Simulation summary

Within r²SCAN, the (101) surface of Ru5Al4Ge (P4/mmm) (ending in half a plane of RuGe over RuAl) is found to have a surface energy σ of 2.7 J m-2.
A Hf–W defect pair (HfIn–WIn) in InGaZnO₄ (IGZO) (P2/m) (compositionally ordered alloy) was studied in HSE, where its association energy (Fermi level at the conduction band minimum, energy released on pairing) equals -0.15 eV and its association energy (neutral defects, energy released on pairing) equals -0.15 eV.